r²SCAN predicts that Sc5MgGa3 (P63/mcm) has a compression modulus of 75 GPa.
r²SCAN+U gives MnTi2O4 (I41/a) a compression modulus of 163 GPa.
r²SCAN predicts that La4Sn3 (I-43d) has a compression modulus of 48 GPa.
r²SCAN+rVV10 predicts that C2H18F6N8O2Si (P-1) has a compression modulus of 23 GPa.
r²SCAN predicts that NiPt3Al4 (R3) has a compression modulus of 194 GPa.
r²SCAN predicts that Ag5BiS4 (Pmmn) has a compression modulus of 34 GPa.
r²SCAN+rVV10 predicts that Sr3Ga2As4 (C2/c) has a compression modulus of 50 GPa.
r²SCAN+rVV10 gives BiAlSe (P21/m) a compression modulus of 20 GPa.
r²SCAN gives ScTi2GaC (P4/mmm) a compression modulus of 141 GPa.
r²SCAN+rVV10 gives scandium thiophosphate (P-1) a compression modulus of 24 GPa.
r²SCAN+rVV10 predicts that Ag2MgSnTe4 (I-4) has a compression modulus of 42 GPa.
r²SCAN gives U4Tc7Si6 (Im-3m) a compression modulus of 183 GPa.
r²SCAN gives Sr3GaIrO7 (Cm) a compression modulus of 125 GPa.
r²SCAN predicts that Sc4GeSiC2 (P-6m2) has a compression modulus of 110 GPa.
r²SCAN gives Sr2NiSbN (P4/mmm) a compression modulus of 66 GPa.
r²SCAN gives Tb2CoGa8 (P4/mmm) a compression modulus of 87 GPa.
r²SCAN gives HfZrZn2 (P4/mmm) a compression modulus of 120 GPa.
r²SCAN+U predicts that Ba3Mn2IrO9 (R-3m) has a compression modulus of 109 GPa.
r²SCAN predicts that Ta2Ru5Si (Pbam) has a compression modulus of 288 GPa.
r²SCAN predicts that TaNbWMn (P4mm) has a compression modulus of 243 GPa.
r²SCAN gives PbBe2(PO4)2 (P21/c) a compression modulus of 76 GPa.
r²SCAN predicts that Sr2Rh4GeAs3 (P-4m2) has a compression modulus of 120 GPa.
r²SCAN+rVV10 predicts that CaIn2As2 (P63/mmc) has a compression modulus of 55 GPa.
r²SCAN predicts that Sc4PdPt2Zn (R-3m) has a compression modulus of 126 GPa.
r²SCAN gives BaPdPtAl2 (P4/nmm) a compression modulus of 84 GPa.
r²SCAN predicts that PdAgZn14 (P4/mmm) has a compression modulus of 101 GPa.
r²SCAN+U predicts that CaV2(PO4)3 (C2) has a compression modulus of 140 GPa.
r²SCAN gives α-cristobalite gallium phosphate a compression modulus of 19 GPa.
r²SCAN gives Ti6CO2N3 (C2/m) a compression modulus of 260 GPa.
r²SCAN predicts that Cr4Ni15Ga (P4/mmm) has a compression modulus of 196 GPa.
r²SCAN predicts that Ba4PdAg3 (Pmm2) has a compression modulus of 25 GPa.
r²SCAN predicts that Ta4AuC2As (P-6m2) has a compression modulus of 231 GPa.